[rev-vdW-DF2] single Ir_N substitutional defect in the first atomic layer of TiN(100), Ir displaced from the lattice site after relaxation (remark: run without spin, though it may be magnetic): Δz of Ir from the topmost clean-surface atoms (positive outward) = 1.11 Å, off-site displacement of Ir = 1.11 Å, distance between Ir and the closest Ti atom = 2.54 Å, net Bader charge of Ir = -1.28 e, maximum host-atom displacement Δr_max = 0.12 Å